When Ag4La3SbO4S4 (I4mm) is calculated with r2SCAN, the formation energy from the elements is -1.88 eV/atom.